Simulation summary

DFT-r2SCAN gives a nitrogen dangling bond with three Ga neighbours plus an added F atom, near the interface of SiO2 grown on the polar faces of Al0.25Ga0.75N (SiO2/Al0.25Ga0.75N interface 2, nitrogen-polar (000-1) orientation of the Al0.25Ga0.75N, 1.1 Å into the Al0.25Ga0.75N) (remark: one site in one model; shallow levels aren't counted; a lower structure may be missing; the passivant doesn't stay bonded at the defect; the defect moves or rebonds away from this site; a nearby site is lower; a lower state of another sort isn't counted) an equilibrium trap charge state with the Fermi level at Ev of Al0.25Ga0.75N of 0.00 e and a stable charge state at the CBM of Al0.25Ga0.75N of -2 e.